When SrAl2S4 (Cccm) is calculated with PET-OMat-S (machine-learned potential), the mean κ_lat (T = 300 K) is 3.597 W/m·K and the direction-averaged lattice contribution to the thermal conductivity at room temperature with every element isotopically pure is 3.633 W/m·K.
We ran DFT-HSE06 on L12 Fe3Ga (Pm-3m) (+1% (001) biaxial strain) and found that its minimum optical phonon frequency ω_min at the Γ point (imaginary modes negative) is 191.7 cm⁻¹.
When SrAl2C2 (P-3m1) is calculated with TASK, the electron effective mass is 0.35 m_0.
We ran DFT-PBEsol on Ag2Tl2S3Se (C2) and found that its minimum optical phonon frequency ω_min at the Γ point (imaginary modes negative) is 29.21 cm⁻¹.
When Zn5STe4 (I-4) is calculated with PET-MAD-S 1.6 (machine-learned potential), the bulk modulus K is 51 GPa.
When MoRu2IrAl2 (I4mm) is calculated with r2SCAN+SOC, the cell volume per atom is 13.7 Å³ per atom.
We ran M11 on AlPS4 (I-4) (-2% (001) biaxial strain) and found that its calculated band gap is 8.27 eV.
We ran DD-RSH-CAM on InBN2 (P-4m2) (+1.5% uniaxial strain along [001]) and found that its calculated band gap is 1.80 eV.